Computed values

At the rev-vdW-DF2 level, the band of the W-F stretch of F bonded to Hf and W (mixed with the Hf-F stretch of F bonded to Hf and W; skeletal bend at W bonded to five F and two O; one mode per cell) at the reacting site after the step O-H* + WF6 → O-WF5* + HF on hydroxylated m-HfO2(-111) surface (OH coverage: 2.3 nm⁻² terminal, 2.3 nm⁻² bridging) (cell covering 1.3 square nanometres) (remark: not checked against measurements; other bonds also changed, which the equation doesn't show; the product may have lower forms) shows an I_IR per cell (E ⊥ surface) of 2.3 km/mol.

According to rev-vdW-DF2, the band of the antisymmetric C-H stretch of CH3 bonded to N (the higher in wavenumber of 2 such; 5 modes per cell) at the reacting site after the step O-H* + Mo(NMe2)4 → O-Mo(NMe2)3* + HNMe2 on α-cristobalite SiO2(101) slab bearing 4.9 single silanols (≡Si-OH) per square nanometer of surface (cell covering 1.6 square nanometres) (remark: not checked against measurements; the product may have lower forms) has an I_IR per cell (E ⊥ surface) of 4.0 km/mol.

According to r²SCAN+rVV10, the band of the Si-H stretch of SiH bonded to three Si (one mode per cell) at the reacting site after the step AsH3(g) → AsH2* + H* (at the two atoms of one dimer (bare Si and bare Si)) on clean Si0.75Ge0.25(001)-(2×1) surface (cell covering 2.4 square nanometres) (remark: not checked against measurements; the product may have lower forms) has an I_IR per cell (E ⊥ surface) of 12 km/mol.

At the rev-vdW-DF2 level, the band of the antisymmetric deformation of CH3 bonded to Mo and Si (mixed with the umbrella of CH3 bonded to Mo and Si; the lower in wavenumber of 2 such; 2 modes per cell) at the reacting site before the step F* + SiMe3* → SiMe3F (earlier: SiMe3F dissociates at its bond to F) on bare Mo(110) (1.1 nm² cell) (remark: not checked against measurements) shows an I_IR per cell (E ⊥ surface) of 0.6 km/mol.

At the DFT (PBEsol) level, the band of the Al-O stretch of OH bonded to Al and In (mixed with the symmetric Al-C stretch of CH3 bonded to Al; 2 modes per cell) at the reacting site after the step O-H* + AlMe3 → O-AlMe2* + CH4 on amorphous InGaZnO4 with 6.9 OH/nm² (cell covering 1.2 square nanometres) (remark: not checked against measurements; one small patch, and a learned potential made the glass; the product may have lower forms; rough, from few k-points) shows a per-cell infrared absorption intensity summed over x and y in the surface plane of 150 km/mol.

At the DFT (PBEsol) level, the band of the up-and-down vibration of H bonded to three Ru (one mode per cell) at the reacting site after the step OMe* → H2C=O* + H* (earlier: OMe is adsorbed alone) on pristine Ru(0001) (cell covering 1.0 square nanometres) (remark: not checked against measurements; the product may have lower forms) shows an I_IR per cell (E ⊥ surface) of 0.0 km/mol.

At the DFT (PBEsol) level, the band of the Ge-H stretch of GeH2 bonded to Ge (mixed with the antisymmetric Ge-H stretch of GeH2 bonded to two Ge; the higher in wavenumber of 2 such; one mode per cell) at the reacting site after the step Ge2H6(g) → Ge2H5* + H* (at the two atoms of one dimer (bare Si and bare Ge)) on pristine Si(001)(2×1) (cell covering 2.4 square nanometres) (remark: not checked against measurements; the product may have lower forms) shows an I_IR per cell (E ⊥ surface) of 25 km/mol.

According to DFT (PBEsol), the band of the rock of CH3 bonded to Si (the lower in wavenumber of 2 such; one mode per cell) at the reacting site after the step SiMe2(NMe2)2 → SiMe2(NMe2)* + NMe2* on clean (0001) face of α-phase Al2O3 (cell covering 1.4 square nanometres) (remark: not checked against measurements; other bonds also changed, which the equation doesn't show; the product may have lower forms; rough, from few k-points) has a per-cell infrared absorption intensity summed over x and y in the surface plane of 15 km/mol.

According to r²SCAN+rVV10, the band of the bend of GeH bonded to three Ge (10 modes per cell) at the reacting site before the step Ge-H* + SiMe3(NMe2) → Ge-SiMe3* + HNMe2 on Ge(111) slab with a single H atom adsorbed on every top-layer atom (cell covering 1.2 square nanometres) (remark: not checked against measurements) has an I_IR per cell (E ⊥ surface) of 0.0 km/mol.

According to DFT (PBEsol), the band of the O-H stretch of weakly hydrogen-bonded OH bonded to three La (one mode per cell) at the reacting site after the step O-H* + O-HfCl3* → (O)2HfCl2* + HCl (earlier: HfCl4 binds at O-H and loses Cl as HCl) on (0001)-oriented hexagonal La2O3 with a hydroxylated surface (OH coverage: 10.0 nm⁻²) (cell covering 1.2 square nanometres) (remark: not checked against measurements; one of several forms of this termination; the product may have lower forms) has an I_IR per cell (E ⊥ surface) of 22 km/mol.

According to DFT (PBEsol), the band of the skeletal bend at N bonded to two C and two Ir (mixed with the rock of CH3 bonded to N; the highest in wavenumber of 3 such; one mode per cell) at the reacting site after the step Ti(NMe2)4 → Ti(NMe2)3* + NMe2* on bare Ir(111) (1.0 nm² cell) (remark: not checked against measurements; the product may have lower forms) has an I_IR per cell (E ⊥ surface) of 0.2 km/mol.

According to DFT (PBEsol), the band of the C-H stretch of CH3 bonded to N (the higher in wavenumber of 2 such; 2 modes per cell) at the reacting site before the step NMe2* + H* → HNMe2 (earlier: HNMe2 dissociates at a bond to H) on pristine Rh(111) (cell covering 1.0 square nanometres) (remark: not checked against measurements) has an I_IR per cell (E ⊥ surface) of 30 km/mol.

At the r²SCAN+rVV10 level, the band of the Mo-O stretch of O bonded to Mo (mixed with the bend of NH bonded to Al and Mo; the higher in wavenumber of 2 such; one mode per cell) at the reacting site after the step N-H* + MoO2Cl2 → N-MoO2Cl* + HCl on AlN(10-10), with one NH2 on each top Al and one H on each top N (0.9 nm² cell) (remark: not checked against measurements; the product may have lower forms) shows an I_IR per cell (E ⊥ surface) of 3.0 km/mol.

According to r²SCAN+rVV10, the band of the antisymmetric N-H stretch of weakly hydrogen-bonded NH2 bonded to Si (4 modes per cell) at the reacting site before the step N-H* + HfCl4 → N-HfCl3* + HCl on β-phase Si3N4 (0001) surface with areal densities of 6.0 NH2/nm² and 6.0 NH/nm² (cell covering 1.5 square nanometres) (remark: not checked against measurements) has an I_IR per cell (E ⊥ surface) of 15 km/mol.

According to DFT (PBEsol), the band of the symmetric Si-C stretch of CH3 bonded to Si (one mode per cell) at the reacting site after the step SiMe3(NMe2) → SiMe3* + NMe2* on bare Cu(111) (0.9 nm² cell) (remark: not checked against measurements; the product may have lower forms) has an I_IR per cell (E ⊥ surface) of 5.1 km/mol.

According to DFT (PBEsol), the band of the rock of SH2 bonded to Zn (mixed with the wag of SH2 bonded to Zn; 3 modes per cell) at the reacting site before the step S-H* + SiMe3(NMe2) → S-SiMe3* + HNMe2 on zincblende ZnS(110) surface with one H2S adsorbed per surface Zn atom and 1/3 of the molecules dissociated to SH + H (cell covering 1.2 square nanometres) (remark: not checked against measurements) has an I_IR per cell (E ⊥ surface) of 1.5 km/mol.